Computed values

Task: estimate the r2SCAN+SOC result for a sheet of In2TeSe.
Answer: lowest optical phonon at the zone centre (negative if imaginary) 35.44 cm⁻¹

Q: What does GGA-PBEsol give for LaGa2 (space group P6/mmm)?
A: The lowest optical phonon at the zone centre (negative if imaginary) is 49.82 cm⁻¹.

Task: estimate the LDA result for PdAu7 (space group Fm-3m).
Answer: lowest optical phonon at the zone centre (negative if imaginary) 55.07 cm⁻¹

Q: What does EAM (force field) give for CuNi3 (space group Pm-3m)?
A: The lowest optical phonon at the zone centre (negative if imaginary) is 202.5 cm⁻¹.

Q: What does PET-OMat-S (machine-learned potential) give for NbTaC2 (space group P4/mmm) (lattice fixed to that of VTaC2)?
A: The lowest optical phonon at the zone centre (negative if imaginary) is 179.0 cm⁻¹.

Q: What does PET-MAD-S 1.6 (machine-learned potential) give for Au3InBi4 (space group P-3m1)?
A: The lowest optical phonon at the zone centre (negative if imaginary) is 18.20 cm⁻¹.

Q: What does PBEsol+D3(BJ) give for Li6O2ClBr (space group P4/mmm) (uniaxial [001] strain of +3.6%)?
A: The lowest optical phonon at the zone centre (negative if imaginary) is 121.2 cm⁻¹.

Q: What does PET-OMAD-S (machine-learned potential) give for PdCu7 (space group Pmm2)?
A: The lowest optical phonon at the zone centre (negative if imaginary) is 73.02 cm⁻¹.

Task: estimate the PET-MAD-S 1.6 (machine-learned potential) result for CdSnSeTe (space group P4/mmm).
Answer: lowest optical phonon at the zone centre (negative if imaginary) -66.80 cm⁻¹

Q: What does GGA-PBE give for gadolinium mononitride (GdN) (space group Fm-3m) (-1% (110) biaxial strain)?
A: The lowest optical phonon at the zone centre (negative if imaginary) is 119.4 cm⁻¹.

Task: estimate the rVV10 result for mackinawite (ferrous sulfide) (space group P4/nmm).
Answer: lowest optical phonon at the zone centre (negative if imaginary) 242.8 cm⁻¹

Q: What does PET-OMat-S (machine-learned potential) give for Co5Pt3Ni2 (space group P4/mmm)?
A: The lowest optical phonon at the zone centre (negative if imaginary) is 52.37 cm⁻¹.